Simulation summary

When AlF3 + Zn(C2H5)2 → Al(C2H5)F2 + Zn(C2H5)F (gas-phase ligand exchange) is calculated with PW6B95-D3(BJ)//ωB97X-D3(BJ) (remark: not checked against measurements; the saddle lies below the separated products; part of the path wasn't followed, so the barrier may be higher), the singlet TS enthalpy at 298 K with respect to the isolated reactants is -99.9 kJ mol⁻¹.

We ran ωB97X-D3(BJ) on gaseous MoHF⁺ (quartet, cation of: fluorohydridomolybdenum) and found that its Mo-H internuclear distance is 1.667 Å, its Mo-F internuclear distance is 1.798 Å and its F–Mo–H interatomic angle is 117 deg.

We ran r²SCAN-D4//ωB97X-D3(BJ) on gaseous TaH2F2⁻ (singlet, anion of: difluorodihydridotantalum) (remark: a ground state's spin is unsure) and found that its Eel(S = 1) − Eel(S = 0) is 0.07 eV.

We ran DFT-r2SCAN on an O atom (bonded to 2 In, 1 Ga and 1 Zn; to 1 In, 1 Ga and 1 Zn without the defect; 2.60 Å from the defect) at an O vacancy holding two H (charge +2; as one H on metal and a hydroxyl; the missing O was bonded to 3 In and 1 Zn; nearest metals In at 2.0 Å, In at 2.3 Å, In at 2.4 Å, Zn at 2.4 Å and Zn at 3.0 Å) in amorphous-phase InGaZnO4 (remark: not checked against measurements; a learned potential made the glass; without the cell's charged background, about 0.2 eV higher per unit of positive charge; with the core hole its sign may differ) and found that its initial-state chemical shift of the O 1s binding energy from its mean in the defect-free film is 0.64 eV and its O 1s binding energy shift without final-state effects, relative to the same atom in the absence of the defect is 0.59 eV.

When gaseous CBr3I (name: tribromoiodomethane) is calculated with binary-encounter-Bethe (BEB) theory on Hartree-Fock orbitals with an ωB97M-V threshold (remark: not checked against measurements), the total electron impact ionisation cross-section at 70 eV is 18.3 Å², the total electron impact ionisation cross-section at 100 eV is 17.1 Å², the total electron impact ionisation cross-section at 200 eV is 12.7 Å², the total electron impact ionisation cross-section at 500 eV is 7.11 Å² and the total electron impact ionisation cross-section at 1000 eV is 4.22 Å².

We ran ωB97X-D3(BJ) on gaseous GeH(GeH3) (name: (germyl)hydridogermanium) and found that its zero point energy (ZPE) is 0.793 eV, its lowest harmonic vibrational wavenumber is 91 cm-1 and its largest harmonic wavenumber is 2158 cm-1.

When a Ga atom (neighbours O at 1.82, 1.84, 1.84 and 1.85 Å; nearest metal Ga at 2.80 Å; 4.08 Å from the defect) at an O vacancy (charge +1; the missing O was bonded to 3 Ga and 1 Zn; nearest metals Ga at 1.6 Å, Zn at 2.2 Å, Ga at 2.5 Å, Ga at 2.5 Å and Ga at 3.2 Å) in Ga-Zn-O in the amorphous phase (Ga:Zn at. ratio 5:1) is calculated with DFT-r2SCAN (remark: a learned potential made the glass; this form is never the stable one in HSE06), the integrated s spin density within the atom's PAW sphere is 0.008 electrons, the p component of the local spin magnetization in the PAW sphere is 0.007 electrons and the l = 2 spin population in the atom's PAW augmentation sphere is 0.000 electrons.

When C5H9NO2 in an aqueous medium (singlet, protonated at amine N; ligand, in any protonation state: L-prolinate) is calculated with B3LYP-D4/C-PCM with no outer waters, the largest harmonic wavenumber is 3494 cm-1.

We ran ωB97M-V/C-PCM//B3LYP-D4 on the aqueous cleavage of the Si-O bond of SiH2(OH)-OSiH3 (a cluster model of hydrogen silsesquioxane) by water (helped by H3PO4) (3 additional explicit H₂O, etchant at 1 mol L⁻¹, associative reaction path) (remark: this method missed its lab check; the change with temperature is unreliable) and found that its log10(k_Eyring/s⁻¹) per bond at 80 °C with 1 mol/L etchant is -1.0 and its log10(k_Eyring/s⁻¹) per bond at 160 °C with 1 mol/L etchant is -0.4.

We ran detailed balance with unit sticking on optB88-vdW//rev-vdW-DF2 on CH3CCH on Si-terminated MnP-type RhSi(011), axes b < a < c (remark: the same calculation in rev-vdW-DF2 missed its lab check on binding energies) and found that its log10 of the thermal desorption rate constant k_des in s⁻¹ at 200 °C is -3.3, its log10 of the thermal desorption rate constant k_des in s⁻¹ at 300 °C is 0.4 and its log10 of the thermal desorption rate constant k_des in s⁻¹ at 400 °C is 2.9.

When the reaction [C2H3O2]* + RuCp2 → C5H5* + [C2H3O2]Ru(C5H5) (RuCp2 = bis(cyclopentadienyl)ruthenium) at a full inhibitor layer of acetic acid (bound by AcOH + NH2* → C2H3O2* + NH3; 4.3 per nm²), less one molecule per cell, on non-crystalline Si3N4 with 4.3 surface NH2 and 4.3 surface NH per square nanometer (10 Pa gas pressure, 1.16 nm² cell) is calculated with transition-state theory on rev-vdW-DF2//r²SCAN+rVV10 (remark: not checked against measurements; from a constrained structure, not a true saddle; its edge-sharing tetrahedra may be unusually reactive; one patch of a glass that a learned potential made; the final products' energy is unknown; the slab has a lower form; with estimated vibrations), the log10(r_net / s⁻¹) per site at 150 °C, competing reactions neglected is -48.8, the log10(r_net / s⁻¹) per site at 250 °C, competing reactions neglected is -39.6 and the log10(r_net / s⁻¹) per site at 350 °C, competing reactions neglected is -33.3.

We ran r²SCAN+rVV10 on the reaction O-H* + RuO4 → O-RuO3(OH)* at a full inhibitor layer of pivalic acid (bound by tBuCOOH + OH* → C5H9O2* + H2O; 2.8 per nm²) on a-SiO2 with a surface OH coverage of 4.1 per nm² (slab cell with a surface area of 1.45 nm²) (remark: one patch of a glass that a learned potential made; the slab has a lower form) and found that its net Bader charge of the reacting H atom at the TS is 0.65 e and its net Bader charge of the reacting Ru atom at the TS is 2.43 e.

We ran DFT (LDA) on rutile TiO2 with 1 Zn for Ti and 2 Ta for Ti in 8 formula units (lowest arrangement found, stress-free, space group Immm, the ideal rutile cell's axes a ≤ b) (remark: not checked against measurements) and found that its a-axis lattice constant is 4.610 Å, its b lattice parameter is 4.610 Å, its c-axis length is 2.962 Å, its cell volume divided by the number of formula units is 31.46 Å3 and its max. cell-angle deviation from 90° is 0.4 deg.

When a (210)-oriented surface of Mo3Al (Pm-3n) (outer planes as cut: Al/Mo/AlMo4/Mo at depths of 0.0/0.6/1.1/1.7 Å) is calculated with rev-vdW-DF2 (remark: not checked against measurements), the workfunction is 4.52 eV.

We ran ωB97M-V without VV10//ωB97X-D3(BJ) on gaseous La(OMe) (name: methoxolanthanum) and found that its dipole moment μ is 0.44 D.

When the reaction MoO2Br2* + Si* → MoO2Br* + SiBr* on Si-terminated Mo3Si(110) is calculated with harmonic transition-state theory on optB88-vdW//rev-vdW-DF2 (remark: the same calculation in rev-vdW-DF2 missed its lab check on barriers; the saddle has no imaginary mode on a rigid slab; the barrier may be too low, as DFT didn't follow the whole path), the log10 of the site-normalized forward rate constant in s⁻¹ at unit coverages, 200 °C is 1.8, the log10 of the site-normalized forward rate constant in s⁻¹ at unit coverages, 300 °C is 3.7, the log10 of the site-normalized forward rate constant in s⁻¹ at unit coverages, 400 °C is 5.0 and the log10 of the reverse rate constant in s⁻¹ at 300 °C, per site at unit coverages is 5.5.

We ran r²SCAN on r²SCAN+rVV10 geometries on a surface Ir atom (bonded to 9 Ir, and to Cl of the adsorbate; 0.1 Å above the adsorbate-free surface's top heavy atom; one of 3 alike) beside intact adsorbed SiCl4 on bare (111)-oriented iridium surface (coverage 0.98 × 10¹⁴ cm⁻²) (remark: at best metastable, as a reacted form is lower) and found that its Bader charge on Ir in the ground state is 0.09 e and its Bader charge of Ir with the core hole (hole charge included) is -0.08 e.

When the reaction SiH3Cl(g) → SiH3* + Cl* (dissociative adsorption) at the two atoms of one dimer (bare Si and bare Si) on otherwise H-passivated Si(001)-2×1 surface (lateral cell area of 2.36 nm²) is calculated with transition-state theory on HSE06-D3(BJ)//r²SCAN+rVV10 with a CCSD(T) cluster correction (remark: r2SCAN+rVV10 missed its lab check on barriers), the log10 of the rate constant in s⁻¹ from the adsorbed state at 800 °C is 11.0 and the log10 of the rate constant in s⁻¹ from the adsorbed state at 1000 °C is 11.2.

When the reaction AsH3(g) → AsH2* + H* (dissociative adsorption) at two bonded surface atoms (bare Ge and bare Ge) on otherwise H-saturated Ge(110) (lateral cell area of 1.36 nm²) is calculated with r²SCAN+rVV10, the d(As–Ge) at the TS (bond formed) is 2.47 Å, the d(H–Ge) at the TS (bond formed) is 1.98 Å, the d(As–H) at the TS (bond cleaved) is 1.73 Å and the lower bound on the imaginary mode frequency at the first-order saddle point is 858 cm-1.

When PtAg3 (Pm-3m) (r2SCAN structure) is calculated with DFT-PBEsol, the G/A (ballistic) across (001) is 0.714 ×10¹⁵ S/m², the G/A (ballistic) across (110) is 0.766 ×10¹⁵ S/m² and the G/A (ballistic) across (111) is 0.751 ×10¹⁵ S/m².

When vacancy-compensated Yb-doped Pca2₁ HfO2, Yb on 12.5% of cation sites and vacancies on 3.12% of O sites (fully relaxed, single Hf28Yb4O62 SQS) is calculated with r²SCAN+rVV10 (remark: not checked against measurements), the a-axis lattice constant is 5.234 Å, the unit-cell parameter b is 5.048 Å and the unit-cell parameter c is 5.098 Å.

When an antiparallel-stacked ZrSe2 bilayer in the AbC AcB configuration (site order bottom to top, uppercase = anion, E_ext = D/ε0 along +z (up), fixed ions) is calculated with HSE06 on r²SCAN+rVV10 geometries (remark: not checked against measurements), the calculated electronic band gap with a field of -2 V/nm applied is 0.908 eV, the calculated electronic band gap with a field of 0 V/nm applied is 1.126 eV and the calculated electronic band gap with a field of 2 V/nm applied is 1.003 eV.

We ran optB88-vdW//r²SCAN+rVV10 on Ge2H6 adsorbed on amorphous Si2N2O with 1.7 NH2, 3.4 OH and 3.4 NH per nm² (1.18 nm² cell) (remark: not checked against measurements; one patch of a glass that a learned potential made; the slab has a lower form) and found that its molecular E_ads, negative for exothermic adsorption is -0.57 eV.

When the reaction HCOO* → CO2* + H* on Ru(0001) is calculated with rev-vdW-DF2, the dTS(C-H), breaking bond is 1.45 Å, the imaginary frequency of the transition state (magnitude, rigid slab) is 541 cm-1, the q_ads(TS), net Bader charge is -0.84 e and the E_ZPE(TS) − E_ZPE(IS) is -0.18 eV.